Calculated properties

Calculations on the hydrogen–hydrogen complex (Hᵢ–Hᵢ) in sapphire (Al₂O₃) (charge +1, spin 1/2, about C1 symmetry, nucleus: Al with 6 O at 1.90 to 1.93 Å and 1 H at 1.98 Å, 1.98 Å from the atom with the most spin) with HSE06 (remark: this charge is never the stable one; the isotropic part lacks core polarization) yield an isotropic ²⁷Al hyperfine coupling a of -22.0 MHz and an axial ²⁷Al hyperfine coupling b (A∥ = a + 2b) of 1.22 MHz.

With HSE06, we obtain for arsenic at the aluminum position (As_Al) in AlN (charge -1, spin 1/2, about Cs symmetry, nucleus: Al with 4 N at 1.88 to 1.90 Å, 5.07 Å from the atom with the most spin, mean of 2 alike) (remark: this charge is never the stable one; the isotropic part lacks core polarization) an isotropic ²⁷Al hyperfine coupling a of 10.1 MHz and an axial ²⁷Al hyperfine coupling b (A∥ = a + 2b) of 0.78 MHz.